DFT results

Mg2AuAg (Fm-3m), +3% biaxial strain in the (111) plane / PET-OMAD-S (machine-learned potential) / volume: 18.2 Å³/atom
Sc7Mg (P-6m2, No. 187), biaxial ε_∥ = +2.4%, (0001) plane / GGA-PBE / density of states within about 0.2 eV of the Fermi level: 1.878 states/eV per atom